Computed values

Q: What does r²SCAN+rVV10 give for Ba2CaBi2 (Cmc21) (at 300 K)?
A: The a-axis lattice thermal conductivity of a single 100 nm grain is 0.97 W m-1 K-1, the intragrain lattice thermal conductivity along b for a grain size of 100 nm is 0.59 W m-1 K-1 and the phonon thermal conductivity in the c direction inside one 100 nm grain is 0.76 W m-1 K-1.

Task: estimate the r2SCAN result for Li4SeO5 (C2/c) (T = 600 K).
Answer: a-axis lattice thermal conductivity of a single 100 nm grain 4.4 W m-1 K-1, intragrain lattice thermal conductivity along b for a grain size of 100 nm 2.6 W m-1 K-1 and phonon thermal conductivity in the c direction inside one 100 nm grain 3.0 W m-1 K-1